## C2 Sn1 Te1 Zr4 (space group P-6m2)
r2SCAN meta-GGA results
plasma frequency ω_p: 4.00 eV
RMS Fermi velocity: 5.86 ×10⁵ m/s
λ × ρ_0: 18.7 ×10⁻¹⁶ Ω m²
smallest principal plasma frequency: 2.01 eV
highest plasma frequency ω_p in any direction: 4.68 eV
ρ_0λ along the best axis: 13.7 ×10⁻¹⁶ Ω m²

## Ti3InCN (space group P-3m1)
r2SCAN meta-GGA results
volume: 13 A^3/atom

## Co2 Hf4 In4 Sn1 (space group P2/m)
r2SCAN meta-GGA results
density of states at the Fermi level with spin-orbit coupling: 0.37 per eV per atom

## FrTl2F7 (space group Cmmm)
r2SCAN meta-GGA results
6s orbital population per Tl atom (occupied states): 0.6
mean energy of the filled thallium 6s states measured from the valence band edge: -4.45 eV
6p orbital population per Tl atom (occupied states): 0.5
mean energy of the filled thallium 6p states measured from the valence band edge: -2.32 eV
2p orbital population per F atom (occupied states): 5.6
mean energy of the filled fluorine 2p states measured from the valence band edge: -1.29 eV